DFT results

At the HSE06-D3(BJ)//r2SCAN+rVV10 level, the reaction O-H* + HfCp2Cl2 → O-Hf(C5H5)2Cl* + HCl (HfCp2Cl2 = dichlorobis(cyclopentadienyl)hafnium) at a full inhibitor layer of bis(dimethylamino)dimethylsilane (bound by SiMe2(NMe2)2 + H* → SiC4H12N* + C2H7N; 1.7 per nm²) on amorphous HfO2 with 6.7 OH per 100 Å² of surface (slab cell with a surface area of 1.19 nm²) (remark: not checked against measurements; from a constrained structure, not a true saddle; one patch of a glass that a learned potential made) shows a ΔE‡ relative to the separated reactants of 0.61 eV, a barrier height measured from the adsorbed state of 1.45 eV and a ΔE‡ shift of the TS level by the inhibitor (inhibited − uninhibited, best site on each) of 1.41 eV.
At the optB88-vdW//r2SCAN+rVV10 level, the reaction [C4H7O]* + Mo(CO)6 → [C4H7O]Mo(CO)5* + CO at a full inhibitor layer of butanal (bound by butanal → C4H7O* + ½ H2; 5.9 per nm²), less one molecule per cell, on bare Mo(110) (1.54 nm² cell) (remark: not checked against measurements; the separated products may be too high) shows a ΔEr for non-interacting reactants going to non-interacting products of 1.98 eV.
According to HSE06 on r2SCAN geometries, an O atom (bonded to 2 In and 1 Ga; 3.51 Å from the defect) at an O vacancy (charge +2; the missing O was bonded to 1 In and 2 Ga; nearest metals Ga at 2.0 Å, Ga at 2.1 Å, In at 2.2 Å, Ga at 3.2 Å and In at 3.2 Å) in amorphous indium-gallium oxide (3:1 In:Ga) (remark: such values missed their lab check; a learned potential made the glass) has an electric quadrupole coupling constant C_Q of the O-17 nucleus of 4.45 MHz.
According to r2SCAN+rVV10, interstitial H at the coincidence interface of NiAl(110) with two sheets of graphene (one solute atom in 1.04 nm², cells matched 9:20 at the surfaces, in-plane twist 30°, graphene strains 0.8% and -1.2%) (remark: not checked against measurements; an idealized interface, with no sites tried inside the graphene) has a minimum segregation energy over all sites, referenced to an interstitial site in bulk NiAl (negative = attractive) of -1.21 eV.
At the r2SCAN+rVV10 level, In-Ta co-doped m-Hf0.5Zr0.5O2 (P21/c), 12.5 cat% In and 12.5 cat% Ta (relaxed lattice parameters and positions (zero stress), one Hf12Zr12In4Ta4O64 SQS, no configurational averaging) shows a Ta effective coordination number of 6.5, a mean bond distance of Ta to its bonded neighbours of 2.041 angstrom, an O effective coordination number of 3.4 and a mean bond distance of O to its bonded neighbours of 2.124 angstrom.
According to rev-vdW-DF2, the band of the C-C stretch of CH bonded to two C and Hf (the higher in wavenumber of 2 such; 2 modes per cell) at the reacting site after the step O-Hf(C5H5)(NMe2)2* → O-HfH(C5H5)(NMe2)* + MeN=CH2 (earlier: HfCp(NMe2)3 binds at O-H and loses NMe2 as HNMe2) on SiO2(101) (α-cristobalite, 4.9 single silanols/nm²) (A_cell = 1.6 nm²) (remark: the product may have lower forms) has a d_avg of the bonds involved in the stretching mode of 1.422 angstrom.
According to scalar-relativistic PBE0, a free pair of neutral beryllium and rhodium atoms (lowest state found, E(AB) − E(A) − E(B)) (remark: not checked against measurements) has an interaction energy at a separation of 1.5 Å of -0.339 eV and an interaction energy at a separation of 1.6 Å of -1.433 eV.
According to r2SCAN, an O atom (bonded to 2 Ga and 1 Zn; 3.95 Å from the defect) at interstitial H (charge +1; as a hydroxyl; nearest metals Zn at 2.5 Å, In at 2.6 Å, Zn at 2.6 Å, Ga at 2.7 Å and Zn at 2.9 Å) in amorphous InGaZnO4 of low density (5.53 g/cm³) (remark: such values missed their lab check; a learned potential made the glass; the structure isn't a minimum in HSE06; includes a lasting rearrangement of the glass) has an electric quadrupole coupling constant C_Q of the O-17 nucleus of 5.44 MHz and an electric field gradient asymmetry parameter of 0.09.
At the scalar-relativistic ωB97M-V level, a free pair of neutral scandium and xenon atoms (lowest state found, E(AB) − E(A) − E(B)) (remark: not checked against measurements) shows an interaction energy at a separation of 0.6 Å of 1074.3 eV, an interaction energy at a separation of 0.7 Å of 643.2 eV, an interaction energy at a separation of 0.8 Å of 413.9 eV, an interaction energy at a separation of 0.9 Å of 279.9 eV, an interaction energy at a separation of 1 Å of 193.3 eV and an interaction energy at a separation of 1.1 Å of 132.6 eV.
According to ωB97M-V//ωB97X-D3(BJ), the gas-phase release of a singly charged fluorine cation from MoFCl3⁺ to form MoCl3 (remark: not checked against measurements) has a dissociation energy (T = 0 K) of 12.89 eV.
According to r2SCAN on r2SCAN+rVV10 geometries, an O atom (bonded to H and C, and to Co of the surface) of intact adsorbed iPrOH on clean Co(0001) (θ = 1.19 nm⁻²) has a ground-state Bader charge of O of -1.18 e.
According to r2SCAN, an O atom (bonded to 1 In and 2 Zn; 3.12 Å from the defect) at interstitial H (charge +1; as a hydroxyl; nearest metals Zn at 2.4 Å, Zn at 2.6 Å, Zn at 2.6 Å, Zn at 2.6 Å and Zn at 2.7 Å) in amorphous indium-zinc oxide (1:2 In:Zn) (remark: such values missed their lab check; a learned potential made the glass; the structure isn't a minimum in HSE06) has an electric quadrupole coupling constant C_Q of the O-17 nucleus of 4.36 MHz and an electric field gradient asymmetry parameter of 0.76.